Simulation summary

Boltzmann equation in the hybrid HSE06 run on rhombohedral FeF3 [R-3c] finished: share of the lattice thermal conductivity that is tunnelling between modes in HSE06 at 300 K = 13.51 %, mean width of the phonons, as a share of their frequency, in HSE06 at 300 K = 4.1 %